Calculated properties

Gd_Al in AlSb was studied in r2SCAN+rVV10 (remark: this charge state isn't settled), where its nearest-neighbour Gd–Sb distance, charge state +1 equals 2.94 Å, its off-center distance of the Gd dopant, charge state +1 equals 0.82 Å, its nearest-neighbour Gd–Sb distance, charge state 0 equals 2.93 Å, its off-center distance of the Gd dopant, charge state 0 equals 1.87 Å, its nearest-neighbour Gd–Al distance, charge state -1 equals 2.93 Å and its off-center distance of the Gd dopant, charge state -1 equals 2.23 Å.